bare θ-TaN(0001), ending in Ta, surface Ta atom (bonded to 3 N, and to Cl and Hf of the adsorbate; 0.1 Å above the adsorbate-free surface's top heavy atom) beside reacted HfCl4 (split into Cl2Hf (on Ta) and 2 × Cl (on Ta)), areal coverage of 1.12 per square nanometer
functional: r2SCAN on r2SCAN+rVV10 geometries
remark: the surface is metastable, as it has a lower form; other products may be lower
ground-state q_Bader(Ta): 0.90 e
atoms-in-molecules (AIM) charge on Ta with the core vacancy present and its charge counted: 0.24 e

uncovered (110) face of tantalum, surface Ta atom (bonded to 10 Ta, and to O of the adsorbate; level with the adsorbate-free surface's top heavy atom; one of 2 alike) beside intact adsorbed HCOOH, areal coverage of 0.81 per square nanometer
functional: r2SCAN on r2SCAN+rVV10 geometries
ground-state q_Bader(Ta): 0.24 e
atoms-in-molecules (AIM) charge on Ta with the core vacancy present and its charge counted: -0.45 e